Calculated properties

According to r2SCAN+D4, ordered In0.6Al0.4P0.8Sb0.2 in No. 160 has a calculated smallest direct gap of 0.821 eV.